- bixbyite In₂O₃ (Ia3̄), Be-on-In substitution (Be_In), charge 0, spin 1/2, on the In site with 6 O at a mean 2.19 Å, about C1 symmetry, nucleus: O with 4 In at 2.16 to 2.28 Å, 2.62 Å from the atom with the most spin: hybrid DFT (HSE06) (remark: a lower, rearranged state exists) isotropic ¹⁷O hyperfine constant A_iso -15.3 MHz, ¹⁷O dipolar hyperfine coupling T (A∥ = a_iso + 2T) -15.8 MHz, e²qQ/h for ¹⁷O -1.15 MHz, ηQ 0.31, N↑ − N↓ in the atom's Voronoi cell 0.088 electrons, s-orbital spin population in the atom's PAW sphere 0.003 electrons
- polar orthorhombic (Pca21) HfO2 with Nd on 6.25% of the cation sites and compensating vacancies on 1.56% of the O sites, (111) film at -2% biaxial strain, one quasi-random Hf30Nd2O63 cell, uniform polarization reversal through the tetragonal structure: DFT (r2SCAN) (remark: not checked against measurements) energy barrier for polarization reversal 65.4 meV per formula unit, energy of the switched state relative to the initial state, with the dopant sites unchanged 43.5 meV per formula unit, Ps along c (ΔP/2) 48.4 μC cm⁻²